{"formula": "CuYMg11", "sg": "C2/m", "case": "Li on the Mg site (next to 1 Cu, 9 Mg and 2 Y), doped with 2.27% lithium", "xc": "MS-B86bl", "remark": "doubtful", "mean density of states in a window of roughly ±0.4 eV centred on EF [states/eV per atom]": 0.488}
{"formula": "RuLaGe3", "sg": "I4mm", "case": "Si on the Ge site (5-fold site), 1 in every 15 substituted", "xc": "PBEsol", "mean density of states in a window of roughly ±0.4 eV centred on EF [states/eV per atom]": 0.390}
{"formula": "SnCuHf", "sg": "P31m", "xc": "r2SCAN", "mean density of states in a window of roughly ±0.4 eV centred on EF [states/eV per atom]": 0.408}
{"formula": "β1-trinickel silicide", "case": "Cd on the Ni site, 1 in every 24 substituted", "xc": "PBEsol", "mean density of states in a window of roughly ±0.4 eV centred on EF [states/eV per atom]": 0.491}